Calculated properties

Calculations on a (001)-oriented surface of Ti2CuAl [P21/m, No. 11] (22.5 Å thick) with DFT-PBEsol yield a density of states N(E) averaged over approximately EF ± 0.2 eV of 1.041 states/eV per atom. With HSEsol, we obtain for a (110)-oriented surface of Sc2TiZn3 [P4/mmm, No. 123] (9.1 Å thick) a density of states N(E) averaged over approximately EF ± 0.2 eV of 0.870 states/eV per atom. Calculations on a (001)-oriented surface of iridium monoboride [Pnma, No. 62] (8.1 Å thick) with SCAN+rVV10 yield a density of states N(E) averaged over approximately EF ± 0.2 eV of 0.337 states/eV per atom. Calculations on the (0001) surface of Sc4Co2Cu [R-3m] (21.1 Å film) with optB86b-vdW yield a density of states N(E) averaged over approximately EF ± 0.2 eV of 0.791 states/eV per atom. Calculations on a (10-11)-oriented surface of Ta2W3Mo2 [R-3m, No. 166] (11.4 Å thick) with DFT (LDA) yield a density of states N(E) averaged over approximately EF ± 0.2 eV of 0.734 states/eV per atom. With DFT (r2SCAN), we obtain for a (11-20)-oriented surface of NbV2C2 [R-3m, No. 166] (6.0 Å thick) a density of states N(E) averaged over approximately EF ± 0.2 eV of 0.783 states/eV per atom. Calculations on the (11-20) surface of NbAu2 [P6/mmm] (6.9 Å film) with DFT (r2SCAN) yield a density of states N(E) averaged over approximately EF ± 0.2 eV of 0.907 states/eV per atom. With DFT (r2SCAN), we obtain for a (11-20)-oriented surface of VPd2Au [R3m, No. 160] (4.1 Å thick) (remark: doubtful) a density of states N(E) averaged over approximately EF ± 0.2 eV of 0.944 states/eV per atom. With DFT (r2SCAN), we obtain for a (100)-oriented surface of RuPd2NiGe2 [P42/nmc, No. 137] (3.7 Å thick) a density of states N(E) averaged over approximately EF ± 0.2 eV of 0.684 states/eV per atom, an electron spin polarization in an energy window around EF of -28.71 % and a maximum local spin moment of 0.985 μ_B. Calculations on a (10-10)-oriented surface of Au3CuIn2Sn6 [P-3m1, No. 164] (3.8 Å thick) with DFT-PBEsol yield a density of states N(E) averaged over approximately EF ± 0.2 eV of 0.623 states/eV per atom. Calculations on a (100)-oriented surface of CrB-type ScGa (7.9 Å thick) with DFT (r2SCAN) yield a density of states N(E) averaged over approximately EF ± 0.2 eV of 0.991 states/eV per atom. Calculations on a (001)-oriented surface of Sc3Zn4Al2 [C2/m, No. 12] (14.5 Å thick) with DFT-PBEsol yield a density of states N(E) averaged over approximately EF ± 0.2 eV of 0.584 states/eV per atom. Calculations on a (110)-oriented surface of Ta4Ru3Al [P4/mmm, No. 123] (8.5 Å thick) with DFT (r2SCAN) (remark: doubtful) yield a density of states N(E) averaged over approximately EF ± 0.2 eV of 0.494 states/eV per atom. With DFT-PBEsol, we obtain for a (001)-oriented surface of SrMgAu [Pnma, No. 62] (4.5 Å thick) a density of states N(E) averaged over approximately EF ± 0.2 eV of 0.597 states/eV per atom. Calculations on V3Mo2Ru [P4/mmm] with MGGAC yield a density of states N(E) averaged over approximately EF ± 0.2 eV of 0.656 states/eV per atom. With DFT (LDA), we obtain for a slab cut parallel to the (001) plane of Pd2Al (about 15 Å thick, with silver in place of the outermost palladium) (remark: doubtful) a density of states N(E) averaged over approximately EF ± 0.2 eV of 0.364 states/eV per atom. Calculations on a (100)-oriented surface of LuCo2Ge2 [I4/mmm, No. 139] (5.8 Å thick) with DFT (LDA) yield a density of states N(E) averaged over approximately EF ± 0.2 eV of 0.873 states/eV per atom. Calculations on a (100)-oriented surface of HfTaN [P4/nmm, No. 129] (4.9 Å thick) with r2SCAN+D3(BJ)+SOC yield a density of states N(E) averaged over approximately EF ± 0.2 eV of 0.619 states/eV per atom. With MGGAC, we obtain for a slab cut parallel to the (101) plane of Mg3RhAg2 (ca. 9 Å thick, in the ordered crystal's own setting, outermost Ag sites occupied by Au) a density of states N(E) averaged over approximately EF ± 0.2 eV of 0.348 states/eV per atom. Calculations on the (101) surface of TaIr [I41/amd] (10.6 Å film) with r2SCAN+rVV10 yield a density of states N(E) averaged over approximately EF ± 0.2 eV of 0.750 states/eV per atom. Calculations on a (100)-oriented surface of SrMgZnGe2 [I-4m2, No. 119] (8.8 Å thick) with DFT-PBEsol yield a density of states N(E) averaged over approximately EF ± 0.2 eV of 0.359 states/eV per atom. Calculations on a (11-20)-oriented surface of ZnInF6 [R-3, No. 148] (7.9 Å thick) with mTASK yield a density of states N(E) averaged over approximately EF ± 0.2 eV of 0.651 states/eV per atom. Calculations on the (100) surface of MgHfZn [P4/nmm] (9.6 Å film) with r2SCAN+SOC yield a density of states N(E) averaged over approximately EF ± 0.2 eV of 0.582 states/eV per atom. Calculations on Ca2Zn3 [P4/mbm, No. 127] with DFT-PBEsol (remark: doubtful) yield a density of states N(E) averaged over approximately EF ± 0.2 eV of 0.677 states/eV per atom.